TiGaSi in Cmcm
functional: DFT (PBEsol)
K_0: 129 GPa

trigonal Hf2Ti2CN3 in P-3m1, No. 164
functional: DFT (PBEsol)
K_0: 267 GPa

thortveitite-type scandium digermanate
functional: DFT (PBEsol)
K_0: 150 GPa

cubic Zr2WAu in Fm-3m, No. 225
functional: hybrid DFT (HSE06)
K_0: 164 GPa